Computed values

[DD-r2SCAN] rhombohedral AlLaO3 (R-3c, rhombohedral), N_O, lowest-energy configuration for each charge state (remark: rough, as the host's stress is far from linear; not checked against measurements): pressure dependence of the (+3/0) level above EV, d(ET − EV)/dP = -23 meV/GPa, pressure dependence of the (+3/0) level depth below EC, d(EC − ET)/dP = 15 meV/GPa
[HSE06] bixbyite In2O3 (Ia-3), Mo on In's site, in its lowest form at each charge (remark: an unsure charge correction; not checked against measurements): pressure dependence of the (+3/+2) level above EV, d(ET − EV)/dP = -23 meV/GPa, pressure dependence of the (+3/+2) level depth below EC, d(EC − ET)/dP = 60 meV/GPa
[r2SCAN] α-quartz SiO2 (P3221, trigonal), V_Si–F_O pair, lowest-energy configuration for each charge state (remark: depends on the cell's size; not checked against measurements): pressure dependence of the (0/-1) level above EV, d(ET − EV)/dP = 1 meV/GPa, pressure dependence of the (0/-1) level depth below EC, d(EC − ET)/dP = 92 meV/GPa
[HSE06] HfZrO4 (Pc), vacancy of O next to a vacancy of Zr, an ordered alloy, in its lowest form at each charge (remark: an unsure charge correction; not checked against measurements): pressure dependence of the (-3/-4) level above EV, d(ET − EV)/dP = 15 meV/GPa, pressure dependence of the (-3/-4) level depth below EC, d(EC − ET)/dP = -4 meV/GPa
[HSE06] diamond cubic Si (Fd-3m, cubic), V_Si–Zn_Si pair, lowest-energy configuration for each charge state (remark: the spin is unsure; energies and stresses disagree on it): pressure dependence of the (-1/-2) level above EV, d(ET − EV)/dP = 74 meV/GPa, pressure dependence of the (-1/-2) level depth below EC, d(EC − ET)/dP = -92 meV/GPa
[HSE06] MgO (magnesium oxide) (Fm-3m, cubic), V_Mg–V_Mg pair, lowest-energy configuration for each charge state (remark: the pair may not be bound; an unsure charge correction; not checked against measurements): pressure dependence of the (-2/-3) level above EV, d(ET − EV)/dP = 24 meV/GPa, pressure dependence of the (-2/-3) level depth below EC, d(EC − ET)/dP = 41 meV/GPa
[HSE06] monoclinic Ga2O3, C_O, lowest-energy configuration for each charge state (remark: an unsure charge correction; not checked against measurements): pressure dependence of the (+4/0) level above EV, d(ET − EV)/dP = -8 meV/GPa, pressure dependence of the (+4/0) level depth below EC, d(EC − ET)/dP = 54 meV/GPa